First-principles data

Compound; Space group; System; Theory; Acceptor-related photoluminescence bandwidth (room temperature) [eV]
MgIn₂SnAs₄; I-42m, No. 121; point defect Ge_As; the study of a defect (r2SCAN+rVV10, along one configuration coordinate); 0.15
CsRe₆Se₈I₃; P2₁/c, No. 14; point defect As_Se; the study of a defect (r2SCAN+rVV10, along one configuration coordinate); 0.17
MgHgTe₂; R3m, No. 160; point defect Sb_Te; the study of a defect (r2SCAN+rVV10, along one configuration coordinate); 0.18
Cu₃VSe₂S₂; Cmm2, No. 35; point defect Ni_Cu; the study of a defect (r2SCAN, along one configuration coordinate); 0.12
KCu₂NbSe₄; Ama2, No. 40; point defect Zr_Nb; the study of a defect (r2SCAN+rVV10, along one configuration coordinate); 0.17
zinc-blende InP; F-43m; Si on P's site; the study of a defect (r2SCAN+rVV10, along one configuration coordinate); 0.16
Cu₃PSe₂S₂; Pmn2₁, No. 31; point defect As_Se; the study of a defect (r2SCAN, along one configuration coordinate); 0.17
Ag₂HgGeTe₃S; Cm, No. 8; point defect Pd_Ag; the study of a defect (r2SCAN+rVV10, along one configuration coordinate); 0.19